Crystal & Case & Method & Remark & Result \\
\hline
the reaction Ru(C2H5)(CO)* → Ru(C2H5)* + CO* on Ru(10-15) & - & harmonic transition-state theory on rev-vdW-DF2 & this method missed its lab check on barriers & 200 °C forward rate constant, log10(k/s⁻¹) 11.6; 300 °C forward rate constant, log10(k/s⁻¹) 11.9; 400 °C forward rate constant, log10(k/s⁻¹) 12.1; log10 k$_b$ (s⁻¹ per site, unit coverages) at 300 °C 10.1 \\
reaction Mo(Cp)* → Mo* + (Cp)* on Mo(110) precovered with 10.7 O per nm² & 1.12 nm² cell & harmonic transition-state theory on optB88-vdW//rev-vdW-DF2 & the same calculation in rev-vdW-DF2 missed its lab check on clean surfaces' barriers; the layer has a lower arrangement that the search missed; the saddle has no imaginary mode on a rigid slab; the layer rearranges into a higher form than its reference, and a lower one may exist; DFT didn't follow the whole path & 200 °C forward rate constant, log10(k/s⁻¹) -17.8; 300 °C forward rate constant, log10(k/s⁻¹) -12.6; 400 °C forward rate constant, log10(k/s⁻¹) -9.0 \\